{"formula": "Au4Mg3In5", "sg": "P-43m", "xc": "PBEsol", "E_f [eV atom⁻¹]": -0.37}
{"formula": "Ge7Si", "sg": "R3m", "xc": "mBEEF", "remark": "doubtful: it includes the strain energy of another functional's geometry", "E_f [eV atom⁻¹]": 0.02}
{"formula": "Zr3ScFe2Pd2", "sg": "I4mm", "xc": "PBEsol", "E_f [eV atom⁻¹]": -0.47}
{"formula": "MgZrRu4", "sg": "F-43m", "xc": "LAK", "remark": "doubtful: it includes the strain energy of another functional's geometry", "E_f [eV atom⁻¹]": -0.16}
{"formula": "In6AlP7", "sg": "R3m", "xc": "PBEsol", "E_f [eV atom⁻¹]": -0.25}
{"formula": "V3Te", "sg": "Pm-3m", "xc": "r2SCAN+SOC", "E_f [eV atom⁻¹]": 0.01}
{"formula": "La2OTeS", "sg": "Ima2", "xc": "r2SCAN", "E_f [eV atom⁻¹]": -2.71}
{"formula": "AlNbO4 (aluminum niobate)", "sg": "F-43m", "xc": "BEEF-vdW", "E_f [eV atom⁻¹]": -2.88}
{"formula": "Hf3AlN2", "sg": "Immm", "xc": "vdW-DF3-opt2", "remark": "doubtful: it includes the strain energy of another functional's geometry", "E_f [eV atom⁻¹]": -1.00}
{"formula": "LaGaSi2", "sg": "P-3m1", "xc": "HSE06", "E_f [eV atom⁻¹]": -0.51}
{"formula": "PbSi2CGe2", "sg": "P3m1", "xc": "PET-OMat-S (machine-learned potential)", "E_f [eV atom⁻¹]": 0.39}
{"formula": "LaRh3Al2", "sg": "P6/mmm", "xc": "r2SCAN", "E_f [eV atom⁻¹]": -0.96}